When Ca3SiO (space group C2/c, monoclinic) is calculated with r2SCAN+rVV10, the bulk modulus is 38 GPa.
When IrScCa (space group P4/nmm, tetragonal) is calculated with r2SCAN, the theoretical band gap is 0.00 eV.
We ran r2SCAN on FeCo2Zn (space group Fm-3m) and found that its cell volume per atom is 11.4 Å^3/atom.
We ran r2SCAN on SrLaY4O8 (space group Pmn21) and found that its ρ is 5.77 g/cc, its decomposition energy ΔEd (compound minus competing phases) is 52 meV per atom, its crystal binding energy relative to isolated atoms is 6.80 eV atom⁻¹ and its Fermi-level density of states is 0.11 per eV per atom.